Computed values

1. a-SiCN:H with 39 at.% H (modeled as Si36N22C28H54), reaction Si-N + H2S → Si-SH + H-N of one molecule with one Si-N bond, mean over 3 typical bonds: r2SCAN+rVV10 (remark: this method missed its lab check on reaction energies; the glass is a bond-switching model; many such bonds gave no path; at some sites the attacked bond doesn't fully break; at some sites it includes a lasting rearrangement of the glass) reaction energy relative to the gas-phase molecule and the pristine glass (negative = exothermic) 0.43 eV
2. monoclinic ordered In0.125Al0.875N (Cm), Sb at the In position (SbIn), an ordered alloy: HSE06 hybrid DFT (remark: a charge may not be stable) FWHM at 300 K of the luminescence from hole capture by a centre of charge +1 0.71 eV
3. bare Mo(110) surface, reaction Mo(PhEt)2 → Mo(PhEt)* + PhEt* (Mo(PhEt)2 = bis(ethylbenzene)molybdenum) at a full inhibitor layer of acetylacetone (enol) (bound by Hacac → C5H7O2* + ½ H2; 3.3 per nm²), less one molecule per cell,, 1.54 nm² cell, gas at 10 Pa: transition-state theory on r2SCAN+rVV10 (remark: not checked against measurements; a by-product's leaving isn't counted; a spectator ligand has slipped on or left its metal; from a constrained structure, not a true saddle; other bonds change too; the top may be a constrained point on the way into the layer; with estimated vibrations) log10(r_net / s⁻¹) per site at 150 °C, competing reactions neglected -28.3, log10(r_net / s⁻¹) per site at 250 °C, competing reactions neglected -23.3, log10(r_net / s⁻¹) per site at 350 °C, competing reactions neglected -19.9
4. gaseous GeH(GeH3), name: (germyl)hydridogermanium: CCSD(T)//ωB97X-D3(BJ) (remark: not checked against measurements) AIE 8.27 eV, vertical electron affinity 1.47 eV, adiabatic electron affinity 1.60 eV, anion vertical detachment energy 1.67 eV
5. decomposition of CH3CH* into CH2CH* and H* over the Mo/Si-terminated (110) facet of MoSi2 in its tetragonal phase: optB88-vdW//rev-vdW-DF2 (remark: the same calculation in rev-vdW-DF2 missed its lab check) activation energy from the adsorbed reactant 0.59 eV
6. the gas-phase dissociative ionization e⁻ + TiO → Ti + O⁺ + 2 e⁻: CCSD(T)//ωB97X-D3(BJ) (remark: not checked against measurements; some of this molecule's thresholds have a large triples correction; a ground state's spin is unsure) minimum energy thermochemically required for the reaction at 0 K 20.32 eV
7. interstitial O at the 180° domain wall on (010) in polar orthorhombic (Pca21) HfO2, with the tetragonal pattern kept and the polar layers in register, charge -2, defect at (0, 0, 0.5) of the non-polar parent's cell, one defect per 53 Å² of wall, wall moving with oxygen staying in its cation tetrahedron: r2SCAN+rVV10 (remark: not checked against measurements; the defect partly reverses its neighbours; the defect changes its form as the wall passes; a layer can be half reversed, so the wall's places are only nominal; the extra O can hold its layer partly reversed; the wall slides freely from some places; uncorrected for its images' field, which can attract the wall) highest overall energy barrier for domain-wall motion past the defect in the easier direction 0.590 eV, overall migration barrier of the domain wall past the defect in the harder direction 0.591 eV
8. free-standing (010) slab of monoclinic (P21/c) Hf0.5Zr0.5O2 with 6 cation layers, Hf and Zr in alternate planes, with 2 × (O replaced by NH) on each face per 27 Å² cell: one-shot HSE06 on r2SCAN+rVV10 orbitals and geometries (remark: not checked against measurements) E_surf (mean of both faces, relative to the crystal and free NH3 and H2O at 0 K) 2.56 J/m2, energy above the monoclinic bulk (space group P21/c), with NH3 and H2O referenced to the free molecules at 0 K 706.6 meV per cation, energy per O-to-NH exchange on the clean film by reaction with NH3 and loss of H2O (products minus reactants) 0.996 eV